DFT results

Crystal  System  Functional  Remark  Result
initially bare Al(111), after adsorbing 14.5 N per nm²  0.83 nm² cell  r2SCAN+rVV10  a rebuilt layer, which a real surface needn't reach  average Bader charge before modification on lifted surface Al bonded to 3 added N 0.01 e; ⟨q_Bader⟩ after modification, lifted surface Al bonded to 3 added N 2.47 e; avg. d(Al–Al) of intact backbonds before modification (lifted surface Al bound to 3 added N) 2.820 Å; average length of the intact Al–Al back bonds after surface modification, for a lifted surface Al bonded to 3 added N 3.042 Å
α-Al2O3(0001) following HBr adsorption on the bare surface to θ = 7.3 nm⁻²  lateral cell area of 1.37 nm²  r2SCAN+rVV10  a rebuilt layer, which a real surface needn't reach  average Bader charge before modification on lifted surface Al bonded to 4 added Br 2.55 e; ⟨q_Bader⟩ after modification, lifted surface Al bonded to 4 added Br 2.37 e
TiN(111), with a full layer of O in the places of the next N, after adsorbing 12.9 F per nm²  lateral cell area of 0.93 nm²  r2SCAN+rVV10  a rebuilt layer, which a real surface needn't reach  average Bader charge before modification on lifted surface Ti bonded to 3 added F 2.09 e; ⟨q_Bader⟩ after modification, lifted surface Ti bonded to 3 added F 2.42 e; average pre-modification Ti–O bond distance over the unbroken backbonds of lifted surface Ti coordinated to 3 added F 1.957 Å; average post-modification Ti–O bond distance over the unbroken backbonds of lifted surface Ti coordinated to 3 added F 2.017 Å
hydroxylated bixbyite In2O3(111), with 3.4 bridging OH per nm², after adsorbing 1.1 HCl per nm²  1.78 nm² cell  r2SCAN+rVV10  a rebuilt layer, which a real surface needn't reach  initial-state mean Bader charge of the surface indium atoms that go on to bond 1 added Cl 1.94 e; mean atoms-in-molecules (AIM) Bader charge after the modification for surface In having 1 added Cl in its coordination shell 1.93 e; average initial length of the In–O back bonds left unbroken by the modification, for surface In atoms that bond to 1 added Cl 2.188 Å; mean bond distance from surface In carrying 1 added Cl to its back-bonded O neighbours, intact bonds, after modification 2.192 Å
monolayer MoS2, after adsorbing 11.5 Cl per nm²  1.40 nm² cell  r2SCAN+rVV10  a rebuilt layer, which a real surface needn't reach  initial-state mean Bader charge of the surface molybdenum atoms that go on to bond 1 added Cl 1.33 e; mean atoms-in-molecules (AIM) Bader charge after the modification for surface Mo having 1 added Cl in its coordination shell 1.39 e; average initial length of the Mo–S back bonds left unbroken by the modification, for surface Mo atoms that bond to 1 added Cl 2.403 Å; mean bond distance from surface Mo carrying 1 added Cl to its back-bonded S neighbours, intact bonds, after modification 2.389 Å
initially bare anatase TiO2(101), after replacing 3.4 O per nm² by S  lateral cell area of 1.16 nm²  r2SCAN+rVV10  -  initial-state mean Bader charge of the surface titanium atoms that go on to bond 1 added S 2.32 e; mean atoms-in-molecules (AIM) Bader charge after the modification for surface Ti having 1 added S in its coordination shell 2.21 e; average initial length of the Ti–O back bonds left unbroken by the modification, for surface Ti atoms that bond to 1 added S 1.971 Å; mean bond distance from surface Ti carrying 1 added S to its back-bonded O neighbours, intact bonds, after modification 1.949 Å
mixed H/F-terminated Si(110), made from the one-H-per-top-Si-atom surface by replacing 0.8 H per nm² with F  lateral cell area of 1.25 nm²  r2SCAN+rVV10  -  initial-state mean Bader charge of the surface silicon atoms that go on to bond 1 added F 0.67 e; mean atoms-in-molecules (AIM) Bader charge after the modification for surface Si having 1 added F in its coordination shell 0.77 e; avg. Si-Si back bond length, surface before modification, intact bonds, surface Si with 1 added F 2.345 Å; mean bond distance from surface Si carrying 1 added F to its back-bonded Si neighbors, intact bonds, after modification 2.347 Å
Cl-covered Ru(0001) at a coverage of 1.3 Cl atoms/nm², starting from the clean surface  lateral cell area of 0.76 nm²  r2SCAN+rVV10  -  initial-state mean Bader charge of the surface ruthenium atoms that go on to bond 1 added Cl -0.06 e; mean atoms-in-molecules (AIM) Bader charge after the modification for surface Ru having 1 added Cl in its coordination shell 0.08 e; avg. Ru-Ru back bond length, surface before modification, intact bonds, surface Ru with 1 added Cl 2.656 Å; mean bond distance from surface Ru carrying 1 added Cl to its back-bonded Ru neighbors, intact bonds, after modification 2.673 Å
fluorinated wurtzite ZnO(0001), with 5.6 bridging F per nm², after adsorbing 3.7 HF per nm²  1.08 nm² cell  r2SCAN+rVV10  a rebuilt layer, which a real surface needn't reach; the polar slab has an unscreened field  initial-state mean Bader charge of the surface zinc atoms that go on to bond 1 added F 1.31 e; mean atoms-in-molecules (AIM) Bader charge after the modification for surface Zn having 1 added F in its coordination shell 1.36 e; pre-modification mean length of intact back-bonds to F and O at surface Zn sites that receive 1 added F 2.001 Å; mean interatomic distance along the retained back-bonds between surface Zn bound to 1 newly introduced F and its F and O neighbours, following modification 2.005 Å
initially bare CoSi2(111), ending in a Si-Co-Si trilayer, after adsorbing 24.6 F per nm²  lateral cell area of 1.10 nm²  r2SCAN+rVV10  a rebuilt layer, which a real surface needn't reach  initial-state mean Bader charge of the surface silicon atoms that go on to bond 1 added F 0.57 e; mean atoms-in-molecules (AIM) Bader charge after the modification for surface Si having 1 added F in its coordination shell 1.23 e; average initial length of the Si–Co back bonds left unbroken by the modification, for surface Si atoms that bond to 1 added F 2.302 Å; mean bond distance from surface Si carrying 1 added F to its back-bonded Co neighbours, intact bonds, after modification 2.449 Å
Cl/Si0.5Ge0.5(100)-(2×1) (one Cl per dimer atom) + 13.1 O(ads) per nm²  lateral cell area of 1.23 nm²  r2SCAN+rVV10  a rebuilt layer, which a real surface needn't reach; one random arrangement of the alloy  initial-state mean Bader charge of the surface silicon atoms that go on to bond 3 added O 0.66 e; mean atoms-in-molecules (AIM) Bader charge after the modification for surface Si having 3 added O in its coordination shell 3.12 e; average initial length of the Si–Ge back bonds left unbroken by the modification, for surface Si atoms that bond to 3 added O 2.405 Å; mean bond distance from surface Si carrying 3 added O to its back-bonded Ge neighbours, intact bonds, after modification 2.358 Å
bare AlN(10-10) following hydrogen adsorption, 13.0 × 10¹⁴ cm⁻² H added  lateral cell area of 0.93 nm²  r2SCAN+rVV10  -  initial-state mean Bader charge of the surface aluminum atoms that go on to bond 1 added H 2.43 e; mean atoms-in-molecules (AIM) Bader charge after the modification for surface Al having 1 added H in its coordination shell 2.45 e; average initial length of the Al–N back bonds left unbroken by the modification, for surface Al atoms that bond to 1 added H 1.810 Å; mean bond distance from surface Al carrying 1 added H to its back-bonded N neighbours, intact bonds, after modification 1.904 Å
aminated monoclinic HfO2(001) (3.8 bridging NH2/nm², 3.8 bridging OH/nm²) after adsorption of 5.7 HF/nm²  lateral cell area of 1.05 nm²  r2SCAN+rVV10  a rebuilt layer, which a real surface needn't reach; the starting surface has a lower form  initial-state mean Bader charge of the surface hafnium atoms that go on to bond 1 added F 2.70 e; mean atoms-in-molecules (AIM) Bader charge after the modification for surface Hf having 1 added F in its coordination shell 2.75 e; average initial length of the Hf–O back bonds left unbroken by the modification, for surface Hf atoms that bond to 1 added F 2.155 Å; mean bond distance from surface Hf carrying 1 added F to its back-bonded O neighbours, intact bonds, after modification 2.129 Å
OH-terminated a-InGaZnO4 with 0.9 HF/nm² adsorbed (rearranged structure)  lateral cell area of 1.16 nm²  r2SCAN+rVV10  one patch of a glass that a learned potential made  initial-state mean Bader charge of the surface oxygen atoms that go on to bond 1 added H -1.25 e; mean atoms-in-molecules (AIM) Bader charge after the modification for surface O having 1 added H in its coordination shell -1.27 e; average initial length of the O–Ga back bonds left unbroken by the modification, for surface O atoms that bond to 1 added H 1.800 Å; mean bond distance from surface O carrying 1 added H to its back-bonded Ga neighbours, intact bonds, after modification 1.916 Å
HCl/m-ZrO2(-111) at a coverage of 6.8 HCl per nm², starting from the clean surface  lateral cell area of 1.33 nm²  r2SCAN+rVV10  a rebuilt layer, which a real surface needn't reach  initial-state mean Bader charge of the surface oxygen atoms that go on to bond 1 added H -1.36 e; mean atoms-in-molecules (AIM) Bader charge after the modification for surface O having 1 added H in its coordination shell -1.34 e; average initial length of the O–Zr back bonds left unbroken by the modification, for surface O atoms that bond to 1 added H 2.212 Å; mean bond distance from surface O carrying 1 added H to its back-bonded Zr neighbours, intact bonds, after modification 2.251 Å
reconstructed clean β-Ga2O3(010) surface after adsorption of 15.3 HF molecules per nm²  lateral cell area of 1.37 nm²  r2SCAN+rVV10  a rebuilt layer, which a real surface needn't reach  average Bader charge before modification on lifted surface Ga bonded to 4 added F 1.93 e; ⟨q_Bader⟩ after modification, lifted surface Ga bonded to 4 added F 2.13 e; average pre-modification Ga–O bond distance over the unbroken backbonds of lifted surface Ga coordinated to 4 added F 1.869 Å; average post-modification Ga–O bond distance over the unbroken backbonds of lifted surface Ga coordinated to 4 added F 1.864 Å
HF-exposed β-Si3N4(0001) with 6.0 NH2/nm² and 6.0 NH/nm², after 4.0 HF/nm² had adsorbed  lateral cell area of 1.50 nm²  r2SCAN+rVV10  -  initial-state mean Bader charge of the surface nitrogen atoms that go on to bond 1 added H -1.57 e; mean atoms-in-molecules (AIM) Bader charge after the modification for surface N having 1 added H in its coordination shell -1.41 e
originally pristine α-quartz SiO2(0001) siloxane surface that has adsorbed 3.5 HCl per square nanometer  lateral cell area of 1.44 nm²  r2SCAN+rVV10  a rebuilt layer, which a real surface needn't reach  average Bader charge before modification on lifted surface O bonded to 1 added H -1.67 e; ⟨q_Bader⟩ after modification, lifted surface O bonded to 1 added H -1.43 e; average pre-modification O–Si bond distance over the unbroken backbonds of lifted surface O coordinated to 1 added H 1.608 Å; average post-modification O–Si bond distance over the unbroken backbonds of lifted surface O coordinated to 1 added H 1.609 Å
H-covered Cu(100) at a coverage of 1.0 H atoms/nm², starting from the clean surface  lateral cell area of 1.01 nm²  r2SCAN+rVV10  -  initial-state mean Bader charge of the surface copper atoms that go on to bond 1 added H -0.02 e; mean atoms-in-molecules (AIM) Bader charge after the modification for surface Cu having 1 added H in its coordination shell 0.06 e; avg. Cu-Cu back bond length, surface before modification, intact bonds, surface Cu with 1 added H 2.499 Å; mean bond distance from surface Cu carrying 1 added H to its back-bonded Cu neighbors, intact bonds, after modification 2.509 Å
S-covered Mo(100) at a coverage of 15.2 S atoms/nm², starting from the clean surface  lateral cell area of 0.79 nm²  r2SCAN+rVV10  a rebuilt layer, which a real surface needn't reach; r2SCAN+rVV10's magnetism here may be an artefact  initial-state mean Bader charge of the surface molybdenum atoms that go on to bond 3 added S -0.03 e; mean atoms-in-molecules (AIM) Bader charge after the modification for surface Mo having 3 added S in its coordination shell 0.65 e; avg. Mo-Mo back bond length, surface before modification, intact bonds, surface Mo with 3 added S 2.702 Å; mean bond distance from surface Mo carrying 3 added S to its back-bonded Mo neighbors, intact bonds, after modification 2.947 Å
bare InP(110) following chlorine adsorption, 12.2 × 10¹⁴ cm⁻² Cl added  lateral cell area of 1.47 nm²  r2SCAN+rVV10  a rebuilt layer, which a real surface needn't reach  average Bader charge before modification on lifted surface P bonded to 1 added Cl -0.82 e; ⟨q_Bader⟩ after modification, lifted surface P bonded to 1 added Cl 0.59 e
O-covered Rh(100) at a coverage of 0.9 O atoms/nm², starting from the clean surface  lateral cell area of 1.15 nm²  r2SCAN+rVV10  its electronic state is in doubt  initial-state mean Bader charge of the surface rhodium atoms that go on to bond 1 added O -0.04 e; mean atoms-in-molecules (AIM) Bader charge after the modification for surface Rh having 1 added O in its coordination shell 0.16 e; avg. Rh-Rh back bond length, surface before modification, intact bonds, surface Rh with 1 added O 2.650 Å; mean bond distance from surface Rh carrying 1 added O to its back-bonded Rh neighbors, intact bonds, after modification 2.668 Å
initially bare NiAl(110), after adsorbing 4.3 N per nm²  0.92 nm² cell  r2SCAN+rVV10  a rebuilt layer, which a real surface needn't reach  initial-state mean Bader charge of the surface nickel atoms that go on to bond 1 added N -1.81 e; mean atoms-in-molecules (AIM) Bader charge after the modification for surface Ni having 1 added N in its coordination shell -0.72 e; average initial length of the Ni–Al back bonds left unbroken by the modification, for surface Ni atoms that bond to 1 added N 2.445 Å; mean bond distance from surface Ni carrying 1 added N to its back-bonded Al neighbours, intact bonds, after modification 2.555 Å
bare RuAl(110) following chlorine adsorption, 8.0 × 10¹⁴ cm⁻² Cl added  lateral cell area of 1.00 nm²  r2SCAN+rVV10  r2SCAN+rVV10's magnetism here may be an artefact  initial-state mean Bader charge of the surface aluminum atoms that go on to bond 1 added Cl 1.72 e; mean atoms-in-molecules (AIM) Bader charge after the modification for surface Al having 1 added Cl in its coordination shell 2.10 e; average initial length of the Al–Ru back bonds left unbroken by the modification, for surface Al atoms that bond to 1 added Cl 2.574 Å; mean bond distance from surface Al carrying 1 added Cl to its back-bonded Ru neighbours, intact bonds, after modification 2.551 Å
initially bare W(110), after adsorbing 14.2 Cl per nm²  0.85 nm² cell  r2SCAN+rVV10  a rebuilt layer, which a real surface needn't reach  average Bader charge before modification on lifted surface W bonded to 6 added Cl -0.07 e; ⟨q_Bader⟩ after modification, lifted surface W bonded to 6 added Cl 2.20 e
Br/NiSi(010) (coverage 3.5 atoms nm⁻², clean starting surface, Pnma cell with b shortest)  lateral cell area of 1.13 nm²  r2SCAN+rVV10  a rebuilt layer, which a real surface needn't reach; the starting surface has a lower form  initial-state mean Bader charge of the surface silicon atoms that go on to bond 1 added Br 0.30 e; mean atoms-in-molecules (AIM) Bader charge after the modification for surface Si having 1 added Br in its coordination shell 0.79 e; average initial length of the Si–Ni back bonds left unbroken by the modification, for surface Si atoms that bond to 1 added Br 2.386 Å; mean bond distance from surface Si carrying 1 added Br to its back-bonded Ni neighbours, intact bonds, after modification 2.367 Å
OH-terminated 4H-SiC(0001) (one OH per surface Si) with 6.1 OH/nm² replaced by Cl  lateral cell area of 0.98 nm²  r2SCAN+rVV10  on the hexagonally stacked one of this polytype's two terraces; the starting surface has a lower form  initial-state mean Bader charge of the surface silicon atoms that go on to bond 1 added Cl 3.02 e; mean atoms-in-molecules (AIM) Bader charge after the modification for surface Si having 1 added Cl in its coordination shell 2.93 e; average initial length of the Si–C back bonds left unbroken by the modification, for surface Si atoms that bond to 1 added Cl 1.877 Å; mean bond distance from surface Si carrying 1 added Cl to its back-bonded C neighbours, intact bonds, after modification 1.877 Å
initially bare GaAs(110), after adsorbing 3.0 Cl per nm²  1.35 nm² cell  r2SCAN+rVV10  a rebuilt layer, which a real surface needn't reach  initial-state mean Bader charge of the surface gallium atoms that go on to bond 1 added Cl 0.69 e; mean atoms-in-molecules (AIM) Bader charge after the modification for surface Ga having 1 added Cl in its coordination shell 0.90 e; average initial length of the Ga–As back bonds left unbroken by the modification, for surface Ga atoms that bond to 1 added Cl 2.431 Å; mean bond distance from surface Ga carrying 1 added Cl to its back-bonded As neighbours, intact bonds, after modification 2.502 Å
a rearranged form of amorphous Ta2O5 with OH, after adsorbing 3.1 HF per nm²  1.27 nm² cell  r2SCAN+rVV10  one patch of a glass that a learned potential made  initial-state mean Bader charge of the surface tantalum atoms that go on to bond 1 added F 3.02 e; mean atoms-in-molecules (AIM) Bader charge after the modification for surface Ta having 1 added F in its coordination shell 3.11 e; average initial length of the Ta–O back bonds left unbroken by the modification, for surface Ta atoms that bond to 1 added F 1.970 Å; mean bond distance from surface Ta carrying 1 added F to its back-bonded O neighbours, intact bonds, after modification 1.991 Å
Ge(100)-p(2×2) + 9.4 N/nm², adsorbed on the bare buckled-dimer surface  lateral cell area of 1.28 nm²  r2SCAN+rVV10  a rebuilt layer, which a real surface needn't reach  average Bader charge before modification on lifted surface Ge bonded to 2 added N 0.03 e; ⟨q_Bader⟩ after modification, lifted surface Ge bonded to 2 added N 1.09 e